DFT results

Crystal, Case, Functional, Remark, O K-edge absorption threshold (taken at a cross-section of 0.25 Mb) [eV], O K-edge XAS centroid (528–548 eV) [eV], O K-edge XAS peak position (1st of 3 peaks) [eV], hν at the 2nd of 3 O K-edge absorption maxima [eV], O K-edge photoabsorption peak location (no. 3 of 3) [eV]
amorphous form of InGaZnO4, "O atom (neighbours Ga at 1.91 Å (which has 5 O), In at 2.16 Å (5 O), In at 2.17 Å (5 O), In at 2.22 Å (6 O)), defect-free, quenched sample 4, 1 eV broadening, energy scale calibrated to ZnO's measured peak", LAK with a full core hole on r²SCAN geometries, such values missed their lab check; a learned potential made the glass, 532.21, 538.66, 534.1, 536.5, 541.3